Simulation summary

DFT (r2SCAN) predicts that In4GaSn in P4/mmm has a D(EF) with spin-orbit interaction of 0.44 per eV per atom.
r2SCAN+rVV10 gives Cs3AlSb2 in Ibam a conduction-band effective mass of 0.25 m_e.